- *CH3CH(CH3)O → *CH3C(CH3)O + *H over Pt(111): RPBE//rev-vdW-DF2 forward activation barrier from the adsorbed reactant 0.04 eV